Calculated properties

At the r2SCAN+U+rVV10 level, TlAg2CrCl8 (space group P2/m) shows a mean Bader charge (Tl) of 1.36 e, a mean Bader charge (Ag) of 0.68 e, a mean Bader charge (Cr) of 1.65 e and a mean Bader charge (Cl) of -0.55 e.
At the DFT-r2SCAN level, La8RhPt5 (space group I-4) shows a mean Bader charge (La) of 1.37 e, a mean Bader charge (Rh) of -1.78 e and a mean Bader charge (Pt) of -1.84 e.